Simulation summary

With r2SCAN, we obtain for S-doped InGaZnO$_4$ (R3m, 6.25% of O sites substituted, 3.1×10²¹ cm⁻³) (crystal with Ga and Zn in separate layers, periodic array of neutral dopants, site beside 1 Ga and 3 Zn, at the undoped r2SCAN lattice, site symmetry 3m, no spin-orbit coupling) (remark: not checked against measurements; another form is close in energy, and other methods may prefer it) a mean energy of the S p level in the valence band (above the valence band edge) of -0.26 eV, a bottom of the S p level in the valence band (above the valence band edge) of -0.58 eV, a top of the S p level in the valence band (above the valence band edge) of 0.01 eV, a filling of the S p level in the valence band of 100 % and a share on S of the S p level in the valence band of 28 %.